Formula, Space group, System, Method, Remark, Result
interstitial H atom close to the interface of amorphous HfO2 with single-layer WS2, -, "0.4 Å into the monolayer WS2 from interface 2, bonded to 1 O at charge +1, bonded to 1 Hf at charge -1", HSE06+D3(BJ), one site in one model, "net spin moment of the cell at charge 0 1 μB; H–S bond length, the shortest bond of the H atom, in charge state 0 1.418 Å; intrinsic atomic orbital charge, H atom, q = 0 0.02 e; maximum on-site spin moment from Hirshfeld partitioning, on W, charge state 0 0.50 μB"
polar orthorhombic ZrO2, -, "carbon incorporated on the oxygen sublattice (CO), substitutional site 4a, first coordination shell 3 × Zr and 1 × O, average site-to-neighbour distance 2.23 Å", G0W0@r²SCAN + r²SCAN relaxation energies, a charge may not be stable; the host's gap may be too narrow; not converged with the cell's size; not checked against measurements, transition level ε(2+/3+) measured from the VBM 2.76 eV; transition level ε(+/2+) measured from the VBM 3.17 eV
low-density non-crystalline InGaZnO4 (mass density 5.53 g/cm³), -, "O atom (bonded to 2 In and 1 Zn; 1.69 Å from the defect) at an O vacancy (charge +2; the missing O was bonded to 3 In and 1 Zn; nearest metals In at 2.2 Å, In at 2.4 Å, In at 2.8 Å, In at 3.3 Å and Zn at 3.5 Å)", HSE06 on r²SCAN geometries, such values missed their lab check; a learned potential made the glass; includes a lasting rearrangement of the glass, ¹⁷O quadrupolar coupling constant C_Q 5.47 MHz
reaction Ru(CH2CHCHCH2)(PhEt)* → Ru(CH2CHCHCH2)* + PhEt* on Ru(10-15), -, PhEt: ethylbenzene, harmonic transition-state theory on rev-vdW-DF2, "this method missed its lab check on barriers; the path may rise further; only an estimate, as no saddle converged", "log10 k_fwd (s⁻¹) at 200 °C 11.3; log10 k_fwd (s⁻¹) at 300 °C 11.5; log10 k_fwd (s⁻¹) at 400 °C 11.6; log10(k_rev/s⁻¹) at 300 °C, per site at unit coverages -1.9; log10 of the reactive sticking coefficient at 300 °C 0.0"
TaIr, "Pmma, orthorhombic", "r2SCAN-relaxed structure, b < c < a", r²SCAN + spin-orbit coupling + Boltzmann transport with a constant mean free path, not checked against measurements, "orbital MR (B ⊥ I, Bλ = 100 T nm, three-axis average) 3.2 %; orbital MR (B ⊥ I, Bλ = 1000 T nm, three-axis average) 66 %; longitudinal orbital MR ratio [ρ(B) − ρ(0)]/ρ(0) at Bℓ = 100 T nm, three-axis mean 0.39 %; longitudinal orbital MR ratio [ρ(B) − ρ(0)]/ρ(0) at Bℓ = 1000 T nm, three-axis mean 6.3 %"
"CsCl-type NiAl(100), Al termination, smooth bare surface", -, periodic surface cell of 131 Å², r²SCAN + Boltzmann transport, this method missed its lab check on pure metals, "surface diffuseness 1 − p (0 = fully specular) 0.023; dρ/d(1/t) per surface in the thick-film limit 0.26 μΩ cm nm; diffuse fraction (1 − p) for the unrelaxed atomic positions, 0 for mirror-like reflection 0.021; resistivity size-effect coefficient per surface, Δρ × t, thick-film limit, diffuse limit (p = 0) 11.37 μΩ cm nm"
H-terminated Si(111), -, "reaction SiHCl3(g) + H* → SiHCl2* + HCl(g) (exchange with a surface group; the two bonds swap partners) at a surface Si atom, periodic cell with a 1.15 nm² cross section", rev-vdW-DF2//r²SCAN+rVV10, not checked against measurements, "reactant adsorption energy (negative if bound) -0.27 eV; E_rxn (non-interacting reactants to non-interacting products) 0.49 eV; energy of the adsorbed products relative to the separated reactants, prior to desorption 0.27 eV; energy cost of releasing the product molecule from the surface into the gas phase 0.22 eV"
AlMe3 adsorbed on amorphous SiO2 with 4.1 Si-CH3 per nm², -, "intact molecule, surface coverage 0.69 nm^-2", RPA@PBEsol//r²SCAN+rVV10, "not checked against measurements; one small patch, and a learned potential made the glass; counts from the monomer, though the vapour can be largely dimers; at best metastable, as a reacted form is lower in r2SCAN+rVV10", adsorption energy E_ads (negative = exothermic) -0.63 eV